Simulation summary

HSE06 gives K at the Si position in 4H-silicon carbide (quasicubic silicon position in the 4H lattice, net charge +1, spin magnetic moment 2 μ_B) (remark: from a small supercell, whose images affect the defect strongly) a smallest eigenvalue of the on-site force-constant matrix of K of 9.6 eV/Å², an intermediate principal on-site spring constant k_mid of potassium of 9.6 eV/Å² and an on-site force constant of K along the stiffest direction of 10.1 eV/Å².